crystal, symmetry, system, theory, cleavage energy [J/m2]
HfSeHBr, No. 160, "2D sheet, 1-layer slab", r²SCAN+D3(BJ), 0.38
PbAt2, R-3m, "sheet, 1 layer", rVV10, 0.28
NbTe5, No. 63, "2D sheet, 2L", r²SCAN+D3(BJ), 0.33
ordered ReSe0.5Te1.5, No. 2, "2D sheet, 1-layer slab", r²SCAN+D3(BJ), 0.41
ordered W0.6Mo0.4S1.4Se0.6, No. 8, "2D sheet, 2L", r²SCAN+D3(BJ), 0.49
WTaS3Se, No. 6, "2D sheet, 1-layer slab", vdW-DF2, 0.31
AgBSe2, No. 2, "2D sheet, 1-layer slab", HSE06+D3, 0.16
ordered Hf0.5Zr0.5S2, No. 12, "2D sheet, 1-layer slab", HSE06+D3, 0.24
MnPt2Se6, C2/m, "sheet, 1 layer", r²SCAN+rVV10, 0.32
TiGeTe4, No. 36, "2D sheet, 2L", r²SCAN+D3(BJ), 0.43
bismoclite (BiOCl), -, "2D sheet, 2L", DFT (LDA), 0.38
ZrTe2, R-3m, "sheet, 2 layers", DFT (LDA), 0.21
SbP, No. 160, "2D sheet, 2L", r²SCAN+D3(BJ), 0.68
Zr3S5Te, No. 157, "2D sheet, 2L", HSE06+D3, 0.23
BiSeBr, P63mc, "sheet, 2 layers", r²SCAN+D3(BJ), 0.25
Hf2TiSnS8, C2/m, "sheet, 2 layers", rVV10, 0.39